formula & symmetry & functional & result \\
\hline
AlGa$_2$Ta & I$\bar{4}$m2 & DFT (r2SCAN) & plasma frequency ω$_p$ 2.16 eV; root mean square (RMS) electron velocity on the Fermi surface 4.30 ×10⁵ m/s; ρ$_0$ × λ 56.9 ×10⁻¹⁶ Ω m²; minimum plasma frequency 1.88 eV; max. plasma freq. 2.28 eV; electrical resistivity times electron mean free path (ρ·λ) for transport along the best axis 55.1 ×10⁻¹⁶ Ω m² \\
CrMoW & Amm2 & DFT (r2SCAN) & orbital-resolved DOS at E$_F$ for W 5d (eV⁻¹ per W atom) 0.30; orbital-resolved DOS at E$_F$ for Mo 4d (eV⁻¹ per Mo atom) 0.37; orbital-resolved DOS at E$_F$ for Cr 3d (eV⁻¹ per Cr atom) 0.48 \\
SrLiKI$_4$ & P2$_1$/m & r²SCAN+rVV10 & abs(C$_Q$) for Li 0.028 MHz; maximum lithium nuclear quadrupole resonance (NQR) frequency 0.015 MHz; Sr-site V$_{zz}$ 4.03 ×10²¹ V/m²; (V$_{xx}$ − V$_{yy}$)/V$_{zz}$ at the Sr site 0.60; abs(C$_Q$) for Sr 29.7 MHz; maximum strontium nuclear quadrupole resonance (NQR) frequency 4.80 MHz \\
TiMn$_7$Ca$_7$SrO$_{23}$ & P1 & r²SCAN+U & d ln μ/d ln V of the magnetic moment μ 0.50; bulk modulus B 168 GPa \\